According to r2SCAN+rVV10, rock-salt CHf has an adhesion energy per unit area on α-Al2O3(0001) calculated with r2SCAN+rVV10 of 1.34 J/m2, a DFT (r2SCAN+rVV10) interface energy on (0001) sapphire of 2.95 J/m2 and a W_ad/W_coh on α-Al2O3(0001) (r2SCAN+rVV10) of 0.31.

At the r2SCAN+rVV10 level, cubic CaGaPt [P213] (partner: sapphire(0001), face: (1 1 1)) shows an adhesion energy per unit area on α-Al2O3(0001) calculated with r2SCAN+rVV10 of 2.44 J/m2.

At the r2SCAN+rVV10 level, hexagonal Au2SrZn3 [P6/mmm] shows an adhesion energy per unit area on α-Al2O3(0001) calculated with r2SCAN+rVV10 of 1.65 J/m2.

According to r2SCAN+rVV10, anti-rutile NTi2 (partner: sapphire(0001), face: (1 0 1)) has an adhesion energy per unit area on α-Al2O3(0001) calculated with r2SCAN+rVV10 of 2.15 J/m2.

According to r2SCAN+rVV10, monoclinic N5Ti6 [C2/m] has an adhesion energy per unit area on α-Al2O3(0001) calculated with r2SCAN+rVV10 of 1.14 J/m2.

According to r2SCAN+rVV10, rhombohedral IrRh [R-3m] (partner: sapphire(0001)) has an adhesion energy per unit area on α-Al2O3(0001) calculated with r2SCAN+rVV10 of 2.09 J/m2 and a W_ad/W_coh on α-Al2O3(0001) (r2SCAN+rVV10) of 0.37.